When the recoil ejection of O from the surface of initially adsorbate-free Al(100) slab with O added at an areal density of 3.1 nm⁻² (10.07 eV O recoil perpendicular to and away from the surface, outermost site, 3 O–Al surface bonds, cell area 1.27 nm², 0 K, one run) is calculated with r2SCAN molecular dynamics, the local magnetic moment in the atomic spheres of the O at 4.98 fs is 0.00 μB, the local magnetic moment in the atomic spheres of the O at 10.54 fs is 0.00 μB, the local magnetic moment in the atomic spheres of the O at 16.14 fs is 0.64 μB, the local magnetic moment in the atomic spheres of the O at 24.48 fs is 1.01 μB, the local magnetic moment in the atomic spheres of the O at 34.44 fs is 1.13 μB and the local magnetic moment in the atomic spheres of the O at 44.01 fs is 1.19 μB.
When the recoil ejection of O from the surface of bixbyite-structure Y₂O₃(111) carrying 3.1 bridging F per square nanometre after fluorination (PKA: O with 4 O–Y bonds to the surface, depth from topmost atom: 1.78 Å, E_PKA = 12.23 eV, direction: outward normal, cell: 1.94 nm², temperature: 0 K, one trajectory) is calculated with r2SCAN molecular dynamics, the local magnetic moment in the atomic spheres of the O at 40.02 fs is 0.94 μB, the local magnetic moment in the atomic spheres of the O at 49.1 fs is 1.01 μB, the local magnetic moment in the atomic spheres of the O at 59.05 fs is 1.09 μB and the local magnetic moment in the atomic spheres of the O at 69.78 fs is 1.16 μB.